Simulation summary

When polar orthorhombic (Pca21) HfO2 with Ti on 25% of the cation sites (stress-free, one quasi-random Hf24Ti8O64 cell) is calculated with r²SCAN+rVV10, the mean static permittivity (at fixed strain) is 29.9, the static permittivity along the long axis a (at fixed strain) is 24.8, the static permittivity along b (at fixed strain) is 34.1 and the static permittivity along the polar axis c (at fixed strain) is 30.9.

We ran ωB97M-V//ωB97X-D3(BJ) on Cl atom elimination upon electron attachment to isolated GaCl3(OH2) yielding GaCl2(OH2)⁻ as fragments held weakly together (remark: not checked against measurements) and found that its thermochemical threshold energy at 0 K is 1.31 eV.

We ran DLPNO-CCSD(T)/CBS//B3LYP-D4 plus ωB97M-V/SMD solvation with no outer waters and a literature proton hydration energy on the loss of H⁺ from the neutral complex [Ta(C6H4O2)(OH)3(H2O)] to give [TaO(C6H4O2)(OH)2(H2O)]⁻ in water (ligand, in any protonation state: catecholate) (remark: the same calculation in ωB97M-V/SMD missed its lab check; the method's mean absolute error on like measurements is 4.4 log units) and found that its pKa at 25 °C is 2.7.

We ran rev-vdW-DF2//r²SCAN+rVV10 on the reaction 1/2 Cl2(g) → Cl(surface) on bare Ag(100) following chlorine adsorption, 18.1 × 10¹⁴ cm⁻² Cl added (1.33 nm² cell) (remark: r2SCAN+rVV10 missed its lab check; a rebuilt layer, which a real surface needn't reach) and found that its mean reaction energy (from zero up to this coverage) is -1.24 eV and its mean reaction energy (from 12.0 per nm² up to this coverage) is -1.03 eV.

We ran r2SCAN on an extra molybdenum atom in porous organosilicate glass (SiCOH) with a 2:3 methyl-to-Si ratio (charge 0, mean over cells' lowest sites) (remark: not checked against measurements; the glass is a bond-switching model) and found that its solution energy (against bulk Mo) is 4.69 eV and its solution energy (against a free Mo atom) is -0.92 eV.

When Pca2₁ Hf0.25Zr0.75O2 with 3.12% Ce on the cation sites (stress-free, one quasi-random Zr24Hf7CeO64 cell) is calculated with r²SCAN+rVV10, the effective coordination number of Ce is 6.7, the mean bond length of Ce is 2.260 Å, the effective coordination number of Zr is 6.8, the mean bond length of Zr is 2.147 Å, the effective coordination number of Hf is 6.8 and the mean bond length of Hf is 2.135 Å.

We ran DD-PBE0 on r²SCAN+rVV10 geometries on TiO2 with a rutile-type crystal structure ((100) film clamped to the lattice of SnO2, space group Pnn2) (remark: not checked against measurements) and found that its theoretical band gap is 3.45 eV.

When [GeCl6]2− in water (octahedral, singlet) is calculated with ωB97M-V/SMD//B3LYP-D4 with no outer waters, the HOMO energy is -9.383 eV, the LUMO energy (may be a diffuse state) is -0.409 eV, the continuum solvation energy is -674.0 kJ/mol and the dipole moment (about the center of mass) is 0.01 D.